Computed values

| Formula | Case | Method | Remark | Energy required to remove the adatom from the surface to vacuum as a free atom [eV] |
|---|---|---|---|---|
| single Zn adatom on α-cristobalite SiO2(101) with 4.9 single silanols per nm² | adsorbed without reacting with the surface | rev-vdW-DF2 | the same calculation in r2SCAN+rVV10 missed its lab check | 0.12 |